{"formula": "ML NbOI2 (NbOI2 structure)", "case": "at +4% strain along the metal-oxygen chain axis with the other axis held, uniform polarization reversal at fixed lattice", "xc": "DFT (PBEsol)", "remark": "not checked against measurements", "switching barrier [meV per 8-atom cell]": 111.85}